DFT results

Compound & Space group & Case & Theory & Volume per atom [A^3/atom] \\
\hline
TaNbN & Cm & -1.6% biaxial strain in the (001) plane & DFT-PBE & 13.3 \\